Calculated properties

W2MoSi6 [C2/m], (100) surface, 17.6 Å film; DFT (PBE) (remark: doubtful: it includes the strain energy of another functional's geometry); surface energy: 2.43 J/m2